magnesium zinc indium selenide (Mg<sub>12</sub>Zn<sub>3</sub>InSe<sub>16</sub>) (R3m, rhombohedral), (01-11)-oriented surface by DFT (r2SCAN) → surface energy 0.6 J/m2
nickel zinc nitride (Ni<sub>34</sub>Zn<sub>12</sub>N<sub>11</sub>) (Cmmm, orthorhombic), (010)-oriented surface, no spin by DFT (r2SCAN) → surface energy 1.5 J/m2
titanium cobalt aluminum silicide (Ti<sub>2</sub>CoAl<sub>2</sub>Si) (Cmcm, orthorhombic), (101)-oriented surface by DFT (r2SCAN) → surface energy 2.0 J/m2
actinium nickel carbide (AcNiC<sub>2</sub>) (Amm2, orthorhombic), (113)-oriented surface, no spin by DFT (r2SCAN) → surface energy 1.1 J/m2
indium aluminum chloride (InAlCl<sub>4</sub>) (P2<sub>1</sub>2<sub>1</sub>2<sub>1</sub>, orthorhombic), (001)-oriented surface by DFT (r2SCAN) → surface energy 0.1 J/m2
AgBi<sub>15</sub>O<sub>8</sub>F<sub>32</sub> (P1, triclinic), (11-1)-oriented surface by r²SCAN+rVV10 (remark: may be polar) → surface energy 0.5 J/m2
YSb<sub>3</sub>Te<sub>6</sub> (P2<sub>1</sub>/m, monoclinic), (001)-oriented surface by r²SCAN+rVV10 → surface energy 0.3 J/m2
mercury beryllium telluride (HgBe<sub>2</sub>Te<sub>3</sub>) (Pmn2<sub>1</sub>, orthorhombic), (100)-oriented surface by r²SCAN+rVV10 → surface energy 0.4 J/m2
pyrochlore gadolinium ruthenate, (111)-oriented surface by DFT (r2SCAN) (remark: may be polar) → surface energy 1.2 J/m2
Ge<sub>23</sub>RuN<sub>32</sub> (P-43m, cubic), (100)-oriented surface by DFT (r2SCAN) (remark: may be polar) → surface energy 1.9 J/m2
Bi<sub>2</sub>O<sub>2</sub>Te (bismuth oxytelluride) (I4/mmm, tetragonal), (116)-oriented surface by r²SCAN+D4 → surface energy 0.6 J/m2
Pt6CuTe (Fm-3m), (100) surface by r²SCAN+rVV10 → surface energy 1.2 J/m2
As<sub>4</sub>S<sub>3</sub> (tetraarsenic trisulfide) (Pnma, orthorhombic), (001)-oriented surface by r²SCAN+rVV10 → surface energy 0.2 J/m2
silver chromium fluoride (AgCr<sub>2</sub>F<sub>7</sub>) (Imma, orthorhombic), (010)-oriented surface by DFT (r2SCAN) → surface energy 0.8 J/m2
silver cadmium oxide (Ag<sub>3</sub>CdO<sub>4</sub>) (Pm-3n, cubic), (211)-oriented surface by DFT (r2SCAN) → surface energy 0.6 J/m2
ErIr2Al3(21-31) surface (P6/mmm) by DFT (r2SCAN) → surface energy 1.7 J/m2
AlSb (aluminium antimonide) (P6<sub>3</sub>mc, hexagonal), (21-30)-oriented surface by DFT (r2SCAN) → surface energy 0.7 J/m2
κ-gallium sesquioxide, (010)-oriented surface by DFT (r2SCAN) → surface energy 1.4 J/m2
niobium tungsten boride (NbWB) (Fmmm, orthorhombic), (001)-oriented surface by DFT (r2SCAN) → surface energy 2.9 J/m2
Zr<sub>6</sub>CO<sub>2</sub> (P-31m, trigonal), (11-21)-oriented surface by DFT (r2SCAN) → surface energy 1.7 J/m2
palladium gold boride (Pd<sub>3</sub>AuB) (Pm-3m, cubic), (100)-oriented surface by DFT (r2SCAN) → surface energy 1.2 J/m2
Li2MgNi3O8 (R-3m), (01-12) surface, no spin by DFT (r2SCAN) (remark: may be polar) → surface energy 1.4 J/m2
La8Ta7SiO31F (P1), (100) surface by DFT (r2SCAN) → surface energy 0.9 J/m2
mercury gallium selenide (Hg<sub>5</sub>Ga<sub>2</sub>Se<sub>8</sub>) (I-4m2, tetragonal), (110)-oriented surface by DFT (r2SCAN) → surface energy 0.3 J/m2
pyrite-type silicon(IV) oxide, (210)-oriented surface by DFT (r2SCAN) → surface energy 0.3 J/m2; vs experiment: SiO2 (phase not stated): mean surface energy = 0.2577 J/m² (powder, filler surface in air, sum of dispersion and polar components, gravimetric wetting measurement)
TlSe-type thallium indium sulfide, (100)-oriented surface by r²SCAN+rVV10 → surface energy 0.3 J/m2
LiCa7Cu8O16 (Cm), (100) surface by DFT (r2SCAN) → surface energy 1.1 J/m2
PbMg8Hf7F48 (Fm-3m), (110) surface by DFT (r2SCAN) → surface energy 1.1 J/m2
Hf<sub>9</sub>N<sub>8</sub>Te<sub>8</sub> (Pmm2, orthorhombic), (001)-oriented surface by DFT (r2SCAN) → surface energy 0.1 J/m2
Sr<sub>4</sub>SnTeSe (I2<sub>1</sub>2<sub>1</sub>2<sub>1</sub>, orthorhombic), (010)-oriented surface by r²SCAN+rVV10 → surface energy 0.7 J/m2
Ir5Si4 (P21/m), (201) surface by DFT (r2SCAN) → surface energy 1.9 J/m2
aluminum vanadium oxide (Al<sub>2</sub>VO<sub>4</sub>) (P4<sub>1</sub>22, tetragonal), (001)-oriented surface by r²SCAN+U (remark: may be polar) → surface energy 1.9 J/m2